First-principles data

Pb2TeCl2 (R-3m) by rVV10 => compression modulus 26 GPa
Mo-Rh-Co compound Mo3Rh2Co (P-6m2) by MACE-MPA-0 (machine-learned potential) => compression modulus 259 GPa
KCs4CuO2Se (P4/mmm) by DFT-PBEsol => compression modulus 22 GPa
Ni-Ag-Cu-Al compound NiAgCu3Al2 (Cm) by MACE-MPA-0 (machine-learned potential) => compression modulus 126 GPa
ScRu2GeP (I4mm) by PET-MAD-S 1.6 (machine-learned potential) => compression modulus 154 GPa
niobium tungsten ruthenium carbide NbW2RuC4 (Cmm2) by DFT-PBEsol => compression modulus 371 GPa
Ru-Rh-Al compound RuRh3Al4 (Pmmm) by DFT-HSE06 => compression modulus 222 GPa
Y-Sc-Au compound YScAu (I4mm) by SevenNet-l3i5 (machine-learned potential) => compression modulus 52 GPa